Task: estimate the LDA result for 3C-SiC (space group F-43m) (-2% uniaxial strain along [110]).
Answer: hole conductivity effective mass (directional harmonic mean) 0.529 m_0, strain energy E_s 6.353 meV/atom and axial stress under uniaxial loading (tensile positive) -10.24 GPa
Measurements on unstrained SiC (3C, F-43m) find a hole mass of 0.45 m_e.